Task: estimate the r2SCAN result for trigonal Ti3CN (space group P3112, #151).
Answer: mean atomic volume 11.7 Å3/atom

Q: What does r2SCAN+rVV10 give for orthorhombic CuTe2O4I (space group Pca21, #29)?
A: The density is 5.72 g/cc and the cohesive energy per atom is 3.61 eV/atom.

Task: estimate the r2SCAN result for Ca2YTh3Sb6 (space group P-31m).
Answer: modulus of rigidity (G) 32 GPa and E-modulus 81 GPa

Q: What does r2SCAN give for Lu4Hf2C5 (space group P-3m1)?
A: The net magnetic moment μ is 0.00 Bohr magnetons per atom.

Task: estimate the r2SCAN result for trigonal Ta12InGa3SnC8 (space group P3m1, #156).
Answer: net magnetic moment μ 0.00 Bohr magnetons per atom

Q: What does r2SCAN give for the (10-11) surface of Na7Bi2Nb5O21 (space group R3)?
A: The surface formation energy is 0.88 J/m^2.

Task: estimate the DD-r2SCANH with spin-orbit coupling result for Ga2SbP (space group I-42d).
Answer: theoretical band-gap energy 1.48 eV

Task: estimate the r2SCAN+D4 result for rhombohedral Y8C3 (yttrium carbide) (space group R-3m, #166) (remark: the magnetic order is undecided).
Answer: net magnetic moment μ 0.20 Bohr magnetons per atom